When W on Si's site at the C core of the basal 90° Shockley partial in SiC in P63mc (4H polytype, Burgers vector 1/3⟨1-100⟩, line along ⟨11-20⟩, glide plane (0001), core structure: glide set, with the double-period reconstruction, one defect per 12.3 Å of line) is calculated with DFT (r2SCAN) (remark: this method missed its lab check in Si), the E<sub>b</sub> to the dislocation (E<sub>b</sub> > 0 attractive), E<sub>F</sub> at midgap, q<sub>core</sub> = 0, q<sub>bulk</sub> = +1 is 2.28 eV, the dislocation binding energy of the defect with charge +2, positive if attractive is 0.80 eV, the dislocation binding energy of the defect with charge +1, positive if attractive is 1.36 eV and the dislocation binding energy of the defect with charge 0, positive if attractive is 2.31 eV. When Cr_Si at the perfect screw dislocation in Si (silicon) in Fd-3m (Burgers vector 1/2⟨110⟩, line along ⟨110⟩, core structure: glide set, reconstructed with a double period, one defect per 15.4 Å of line) is calculated with HSE06 on r2SCAN geometries (remark: the same calculation in r2SCAN missed its lab check), the binding energy to the dislocation (positive = attractive) at a Fermi level 0.22 eV above the VBM is 0.95 eV and the binding energy to the dislocation (positive = attractive) at a Fermi level 0.95 eV above the VBM is 1.50 eV.